Calculated properties

reaction Ir(C2H4)2(Cp)* → Ir(cyclo[CCHCHCHCH])(C2H4)2* + H* on Ir(211) precovered with 1.6 (Cp) per nm², slab cell with a surface area of 1.82 nm² by r2SCAN+rVV10//rev-vdW-DF2 (remark: the same calculation in rev-vdW-DF2 missed its lab check on clean surfaces' barriers) => TS energy vs. gas-phase reactant -3.27 eV, ΔEa,app (covered − clean), with gas-phase reference states 1.28 eV
ordered Hf0.5Zr0.5O2 (No. 7), complex of a silicon atom occupying a hafnium lattice site and a tungsten atom occupying a hafnium lattice site, polar orthorhombic phase, Hf and Zr in alternate (001) planes, charge -1, spin 3/2, about C1 symmetry, nucleus: Zr with 7 O at 2.06 to 2.30 Å, 3.34 Å from the atom with the most spin by r2SCAN on HSE06 geometries => Voronoi atomic spin population ρ 0.018 electrons
a-InGaO (In:Ga = 1:2), O atom (neighbours Ga at 1.86 Å (which has 4 O), Ga at 1.88 Å (4 O), In at 2.10 Å (6 O); 2.23 Å from the defect) at an O vacancy (charge 0; the missing O was bonded to 3 In and 1 Ga; nearest metals In at 1.7 Å, Ga at 2.1 Å, In at 2.3 Å, In at 2.4 Å and Ga at 3.0 Å) by DFT-r2SCAN (remark: such values missed their lab check; a learned potential made the glass) => ¹⁷O quadrupolar coupling constant C_Q 4.49 MHz, ηQ 0.17
SiO2-on-silicon system with (110) substrate orientation, Si atom (bonded to 1 O at 1.62 Å and 3 Si at 2.33 to 2.34 Å; bonded to the added O; 9.0 Å into the Si from the interface) at interstitial O (charge 0; 7.9 Å into the Si from the interface) in a stack by r2SCAN ΔSCF on HSE06 geometries (remark: atoms' shifts narrowly missed their lab check; one small model of the interface; the frozen core made Si's shifts 12% too large in test molecules) => Si 2p binding energy shift with respect to the same atom without the defect 0.60 eV
gaseous GaCl2(NEtMe), name: dichloro(ethylmethylamido)gallium by G0W0@ωB97X-D3(BJ)//ωB97X-D3(BJ) => electron binding energy of occupied level 1, numbered downward from the highest with degenerate levels taken together 9.0 eV
zinc-blende Si0.5Ge0.5, interstitial manganese atom, an ordered alloy, charge +1, spin 2, about C3v symmetry, nucleus: Mn with 4 Si at 2.40 to 2.52 Å and 6 Ge at 2.81 to 2.83 Å, part of the defect and with the most spin by DD-PBE0 on HSE06 geometries (remark: transition-metal guests' couplings missed their lab check; the orbital term is left out, and may be large) => ⁵⁵Mn isotropic hyperfine coupling constant -88.5 MHz, ⁵⁵Mn anisotropic hyperfine coupling b (A∥ = a + 2b) -17.3 MHz
C2H4 adsorbed on bare Ti(0001), coverage 0.84 per nm², intact by r2SCAN+rVV10 (remark: the slab's magnetism is unchecked; the slab's magnetism is probably much exaggerated; at best metastable, as a reacted form is lower in r2SCAN+rVV10; some Bader basins are ill defined) => total Bader charge summed over the adsorbate atoms, net of nuclear charge -1.25 e
AlN(10-10) passivated with one NH2 group on every outermost Al and one H atom on every outermost N, band of the antisymmetric Si-C stretch of CH3 bonded to Si (mixed with the rock of CH3 bonded to Si; 2 modes per cell) at the reacting site after the step N-H* + SiMe3(NMe2) → N-SiMe3* + HNMe2, 0.9 nm² per periodic cell by r2SCAN+rVV10 (remark: the product may have lower forms) => ν̃_harm of the band's lowest-wavenumber component 672 cm⁻¹, harmonic vibrational frequency of the band's highest mode 689 cm⁻¹